Calculated properties

compound & space group & functional & result \\
\hline
KHoS₂ (0001) (R-3m)/AgAlSe₂ (101) (I-42d) & - & r2SCAN+rVV10 & work of separation 0.207 J/m²; shortest distance across 3.20 Å; interface dipole -2.09 eV \\
Na₂HfO₃ & Pnma, no. 62 & HSE06 & calculated least direct gap 5.14 eV \\